Rh6Bi3Te8Se (space group P1), far pair / hybrid DFT (HSE06) / theoretical gap between filled and empty levels 0.072 eV
PbSn2S3 (space group P-3m1), Ag substituting for Pb, 1 in 4 / hybrid DFT (HSE06) / theoretical gap between filled and empty levels 0.000 eV
In2GaSb3 (space group P3m1), boron at the gallium position (B_Ga) (site 1 of 2), 1 in 8 / hybrid DFT (HSE06) / theoretical gap between filled and empty levels 0.000 eV
Cd2HgS2Te (space group I-4m2), gold at the cadmium position (Au_Cd), 1 in 10 / r2SCAN+D3(BJ)-ATM / theoretical gap between filled and empty levels 0.021 eV
Ca4GeSe5 (space group I4), neutral H interstitial, 30-atom cell / DFT (PBEsol) / theoretical gap between filled and empty levels 0.000 eV
Ba3Tm2O5Cl2 (space group I4/mmm) / r2SCANh / theoretical gap between filled and empty levels 4.182 eV / largest spin moment on one atom 1.960 μB
Cd6HgS3Te4 (space group R3m) / DFT (PBEsol) / theoretical gap between filled and empty levels 0.000 eV
GaAl2BAs4 (space group R3m), neutral Al vacancy (site 1 of 2), 32-atom cell / HSE12 (remark: doubtful: the moment doesn't fit the electron count, so bands are partly filled on this k-mesh) / theoretical gap between filled and empty levels 0.000 eV / net spin moment of the cell 2 μB / largest spin moment on one atom 0.391 μB
HgZnSn2Sb4 (space group I-4), iron at the tin position (Fe_Sn) (site 2 of 2), 1 in 8 / DFT (PBEsol) (remark: doubtful: the moment doesn't fit the electron count, so bands are partly filled on this k-mesh) / theoretical gap between filled and empty levels 0.000 eV
SrHfO3 (space group Pnma), vanadium at the strontium position, 1 in 8 / MS-B86bl / theoretical gap between filled and empty levels 1.613 eV
GaAlNSb (space group Cc), O substituting for N, 1 in 8 / DFT (r2SCAN) / theoretical gap between filled and empty levels 0.000 eV
CsPS3 (space group Immm), Sb substituting for S (5-fold site), 1 in 18 / DFT-LDA / theoretical gap between filled and empty levels 0.000 eV